Calculated properties

- NbCo2 in P6_3/mmc, -0.5% uniaxial strain along [0001]: r2SCAN magnetic moment per atom 0.90 μB per atom